Calculated properties

Formula  Space group  Functional  E_form [eV per atom]
Mg6SiO8  Fm-3m  DFT (r2SCAN)  -2.98
PtGaGe  F-43m, cubic  DFT (r2SCAN)  -0.49